cubic yttrium sesquioxide (Ia-3, No. 206), N at the O position paired with an Y vacancy, charge +4, C1 symmetry, local vibrational mode: the 6th highest of 6, mostly of atoms other than the defect's N | r2SCAN (remark: its lab check passed, but had no case like this) | Δω_harm (¹⁴N → ¹⁵N at the defect N) -1.8 1/cm
wurtzite GaN (P63mc), Si on Ga's site next to a vacancy of Ga, charge -1, C1 symmetry, local vibrational mode: the 4th highest of 6 found about its light atoms, in a phonon gap | r2SCAN (remark: its lab check passed, but had no case like this; the defect has a further local mode, which wasn't calculated) | ²⁸Si→³⁰Si isotope shift of the harmonic frequency for the defect's Si atom -3.4 1/cm | harmonic ¹⁴N → ¹⁵N isotope shift for an N atom 1.69 Å from the defect Si atom -5.3 1/cm
zinc-blende GaAs (F-43m), O on As's site next to Si on As's site, charge 0, Cs symmetry, local vibrational mode: the 3rd highest of 6 | r2SCAN | Δω_harm (¹⁶O → ¹⁸O at the defect O) -20.3 1/cm